DFT (PBE) gives Ge1 O6 Si2 [C2] (biaxially strained by +0.5% in the (100) plane) a relative change in the (100) interplanar spacing of -0.262 %.

DFT (PBE) gives BaCu2SnSe4 [Ama2] (-1.6% biaxial strain in the (100) plane) (remark: doubtful) a relative change in the (100) interplanar spacing of 1.206 %.

DFT (PBEsol) gives O10 Ta3 V1 [Pm] (biaxially strained by -0.75% in the (100) plane) a relative change in the (100) interplanar spacing of 0.530 %.

r2SCAN+D3(BJ) gives orthorhombic silicon(IV) selenide (biaxially strained by -1.5% in the (100) plane) a relative change in the (100) interplanar spacing of 0.817 %.

DFT (PBE) gives alpha-BiBO [C2] (biaxially strained by +2.25% in the (100) plane) a relative change in the (100) interplanar spacing of -1.300 %.

DFT (PBEsol) predicts that triiron carbide [Pnma] (biaxially strained by -1.5% in the (100) plane) (remark: doubtful) has a relative change in the (100) interplanar spacing of 1.211 %.

DFT (PBEsol) predicts that monoclinic tungstic oxide [P2_1/c] (biaxially strained by -1.2% in the (100) plane) has a relative change in the (100) interplanar spacing of 0.473 %.

DFT (PBE) gives Ge1 N2 O1 Si1 [P2_1] (biaxially strained by -1% in the (100) plane) a relative change in the (100) interplanar spacing of 0.566 %.

r2SCAN meta-GGA predicts that TaReSi [Ima2] (+1% biaxial strain in the (100) plane) has a relative change in the (100) interplanar spacing of -1.241 %.

DFT (PBE) predicts that Ga3 Rb1 [I-4m2] (biaxially strained by +2.4% in the (100) plane) has a relative change in the (100) interplanar spacing of -1.915 %.

DFT (PBEsol) predicts that Ni1 P1 Ti4 [P4/mcc] (biaxially strained by -0.75% in the (100) plane) (remark: doubtful) has a relative change in the (100) interplanar spacing of 0.893 %.

DFT (PBEsol) gives CuZnCr4O8 [I-4m2] (+2.4% biaxial strain in the (100) plane) (remark: doubtful) a relative change in the (100) interplanar spacing of -2.264 %.